## DyRhSi (Pnma), (201) surface plane
r2SCAN results
specific surface energy: 1.55 J/m²

## Ir$_3$La$_2$Sn$_3$Y (Amm2), (001) surface plane
PBE results
specific surface energy: 1.16 J/m²

## BaLi$_2$Pd$_2$ (I4/mmm), (112) surface plane
r2SCAN results
specific surface energy: 0.67 J/m²

## LaRh2B2C (I4/mmm), (112) surface
r2SCAN results
specific surface energy: 1.55 J/m²

## ScAlGe (Cmcm), (130) surface
r2SCAN results
specific surface energy: 0.95 J/m²

## CsPt (P6$_3$/mmc), (11$\bar{2}$0) surface plane
PBE results
remark: perhaps lowered by a distortion
specific surface energy: 0.27 J/m²

## Pb(OH)Cl (lead hydroxychloride) (C2/m), (100) surface plane
r²SCAN+rVV10 results
specific surface energy: 0.33 J/m²

## GePdPt (Pnma), (011) surface plane
r2SCAN results
specific surface energy: 1.03 J/m²